First-principles data

When a Ga atom (bonded to 5 O at 1.89 to 1.99 Å) in a-In-Ga-O (cation ratio In:Ga = 1:2) (non-defective cell, melt-quench realization 6) is calculated with r2SCAN with semicore states (remark: such values missed their lab check; a learned potential made the glass; the sign means little, as η is near 1), the quadrupole coupling C_Q of ⁷¹Ga is 12.2 MHz.
When a Ga atom (bonded to 4 O; 2.92 Å from the defect) at interstitial H (charge +1; as a hydroxyl; nearest metals Ga at 2.5 Å, In at 2.6 Å, In at 2.7 Å, Ga at 2.9 Å and Zn at 3.0 Å) in a-InGaZnO (In:Ga:Zn = 1:1:2) is calculated with HSE06 on r2SCAN geometries (remark: such values missed their lab check; a learned potential made the glass; the sign means little, as η is near 1), the quadrupole coupling C_Q of ⁷¹Ga is -11.6 MHz.
We ran LAK on r2SCAN geometries on a Ga atom (bonded to 5 O; to 4 O without the defect; 2.43 Å from the defect) at interstitial H (charge +1; as a hydroxyl; nearest metals Ga at 2.4 Å, In at 2.6 Å, Zn at 2.9 Å, In at 3.1 Å and In at 3.2 Å) in a-InGaZnO (In:Ga:Zn = 5:1:6) (remark: such values missed their lab check; a learned potential made the glass) and found that its quadrupole coupling C_Q of ⁷¹Ga is -20.4 MHz.
We ran LAK on r2SCAN geometries on a Ga atom (bonded to 4 O; 3.35 Å from the defect) at an O vacancy holding one H (charge -1; as H on metal; the missing O was bonded to 1 Ga and 3 Zn; nearest metals Ga at 1.8 Å, Zn at 2.1 Å, Zn at 2.2 Å, Zn at 2.8 Å and Zn at 3.2 Å) in a-Ga-Zn-O (cation ratio Ga:Zn = 1:2) (remark: such values missed their lab check; a learned potential made the glass; metals trap two of the electrons, and in HSE06 such forms are almost never as stable as charge +1) and found that its quadrupole coupling C_Q of ⁷¹Ga is 20.9 MHz.
We ran HSE06 on r2SCAN geometries on a Ga atom (neighbours O at 1.91, 1.94, 2.01 and 2.11 Å; H at 1.60 Å; nearest metal Ga at 3.11 Å; 1.6 Å from the defect) at interstitial H (charge -1; as H on metal; nearest metals Ga at 1.6 Å, Ga at 2.9 Å, In at 2.9 Å, In at 3.0 Å and Ga at 3.2 Å) in a-In-Ga-O (cation ratio In:Ga = 3:1) (remark: such values missed their lab check; a learned potential made the glass; usually not the lowest form at this charge) and found that its quadrupole coupling C_Q of ⁷¹Ga is 17.8 MHz and its field-gradient asymmetry η is 0.21.
We ran HSE06 on r2SCAN geometries on a Ga atom (bonded to 4 O; 3.14 Å from the defect) at an O vacancy with one H 2.0 Å away (charge -1; as H on metal; the missing O was bonded to 3 Ga; the metals nearest to the vacant site are Ga at 1.2 Å, Ga at 1.5 Å, Ga at 2.9 Å, Ga at 3.3 Å and Ga at 3.5 Å) in a-Ga-Zn-O (cation ratio Ga:Zn = 5:1) (remark: such values missed their lab check; a learned potential made the glass; metals trap two of the electrons; includes a lasting rearrangement of the glass; the sign means little, as η is near 1) and found that its quadrupole coupling C_Q of ⁷¹Ga is 16.5 MHz.
When a Ga atom (bonded to 4 O; 3.39 Å from the defect) at an O vacancy (charge +2; the missing O was bonded to 1 In and 2 Ga; nearest metals Ga at 2.6 Å, In at 2.6 Å, Ga at 2.8 Å, Ga at 3.0 Å and Ga at 3.2 Å) in a-InGaZnO (In:Ga:Zn = 1:4:1) is calculated with LAK on r2SCAN geometries (remark: such values missed their lab check; a learned potential made the glass), the quadrupole coupling C_Q of ⁷¹Ga is 15.8 MHz.
We ran HSE06 on r2SCAN geometries on a Ga atom (bonded to 5 O; 3.91 Å from the defect) at interstitial H (charge -1; as H on metal; nearest metals In at 1.8 Å, Ga at 1.9 Å, In at 2.5 Å, Zn at 2.6 Å and In at 3.2 Å) in a-InGaZnO (In:Ga:Zn = 2:3:1) (remark: such values missed their lab check; a learned potential made the glass; usually not the lowest form at this charge) and found that its quadrupole coupling C_Q of ⁷¹Ga is -15.3 MHz.
When a Ga atom (bonded to 4 O at 1.81 to 1.87 Å) in a-InGaZnO (In:Ga:Zn = 1:1:4) (non-defective cell, melt-quench realization 5) is calculated with r2SCAN with semicore states (remark: such values missed their lab check; a learned potential made the glass), the quadrupole coupling C_Q of ⁷¹Ga is 19.0 MHz.
We ran LAK on r2SCAN geometries on a Ga atom (bonded to 4 O; 3.25 Å from the defect) at interstitial H (charge -1; as H on metal; nearest metals Zn at 1.6 Å, Zn at 1.7 Å, Ga at 2.8 Å, Ga at 3.3 Å and Zn at 3.4 Å) in a-Ga-Zn-O (cation ratio Ga:Zn = 1:1) (remark: such values missed their lab check; a learned potential made the glass; usually not the lowest form at this charge; includes a lasting rearrangement of the glass) and found that its quadrupole coupling C_Q of ⁷¹Ga is 12.6 MHz.
We ran LAK on r2SCAN geometries on a Ga atom (bonded to 4 O at 1.80 to 1.87 Å) in a-Ga-Zn-O (cation ratio Ga:Zn = 2:1) (non-defective cell, melt-quench realization 4) (remark: such values missed their lab check; a learned potential made the glass) and found that its quadrupole coupling C_Q of ⁷¹Ga is 13.6 MHz.
When a Ga atom (bonded to 6 O; 3.47 Å from the defect) at interstitial H (charge -1; as H on metal; nearest metals Ga at 1.6 Å, Ga at 1.9 Å, Ga at 2.9 Å, Ga at 3.0 Å and Ga at 3.4 Å) in amorphous Ga2O3 is calculated with r2SCAN (remark: such values missed their lab check; a learned potential made the glass; usually not the lowest form at this charge; includes a lasting rearrangement of the glass), the quadrupole coupling C_Q of ⁷¹Ga is -18.5 MHz and the field-gradient asymmetry η is 0.83.
When a Ga atom (bonded to 4 O; 3.05 Å from the defect) at an O vacancy (charge 0; the missing O was bonded to 2 In and 1 Ga; nearest metals In at 1.7 Å, In at 1.9 Å, Ga at 2.6 Å, Ga at 3.1 Å and Ga at 3.4 Å) in a-InGaZnO (In:Ga:Zn = 3:2:1) is calculated with LAK on r2SCAN geometries (remark: such values missed their lab check; a learned potential made the glass), the quadrupole coupling C_Q of ⁷¹Ga is -20.5 MHz.
We ran r2SCAN on a Ga atom (bonded to 4 O; 3.70 Å from the defect) at an O vacancy (charge +2; the missing O was bonded to 1 In, 1 Ga and 2 Zn; nearest metals Ga at 1.9 Å, Zn at 2.3 Å, Zn at 2.3 Å, In at 2.8 Å and Zn at 3.4 Å) in a-InGaZnO (In:Ga:Zn = 1:3:2) (remark: such values missed their lab check; a learned potential made the glass) and found that its quadrupole coupling C_Q of ⁷¹Ga is 23.6 MHz and its field-gradient asymmetry η is 0.36.
When a Ga atom (bonded to 4 O; 3.40 Å from the defect) at an O vacancy with two H 3.9 and 4.1 Å away (charge 0; as two H on metals; the missing O was bonded to 3 Ga; the metals nearest to the vacant site are Ga at 2.1 Å, Ga at 2.1 Å, Ga at 2.8 Å, Ga at 2.9 Å and Ga at 2.9 Å) in a-In-Ga-O (cation ratio In:Ga = 1:5) is calculated with LAK on r2SCAN geometries (remark: such values missed their lab check; a learned potential made the glass; includes a lasting rearrangement of the glass), the quadrupole coupling C_Q of ⁷¹Ga is -13.4 MHz.
We ran r2SCAN on a Ga atom (bonded to 4 O; 3.48 Å from the defect) at interstitial H (charge -1; as H on metal; nearest metals Ga at 1.5 Å, Ga at 2.6 Å, Ga at 2.8 Å, Ga at 3.4 Å and Zn at 3.4 Å) in a-InGaZnO (In:Ga:Zn = 1:2:1) (remark: such values missed their lab check; a learned potential made the glass; usually not the lowest form at this charge; includes a lasting rearrangement of the glass) and found that its quadrupole coupling C_Q of ⁷¹Ga is 11.9 MHz and its field-gradient asymmetry η is 0.12.